DFT results

According to PBE+D4, InBNSb (#160) (uniaxial strain ∥ [11-20]: -1.5%) has a density of states within about 0.2 eV of the Fermi level of 0.122 states/eV per atom. According to PBEsol, Ge3HfO8 (#71) has a density of 7.094 g/cm³, a mean distance to the nearest neighbour of 1.911 Å, a lattice constant a of 5.964 Å, a lattice constant b of 6.345 Å, a lattice constant c of 6.487 Å and a mean distance from the Hf site to its 6 nearest neighbours of 2.037 Å.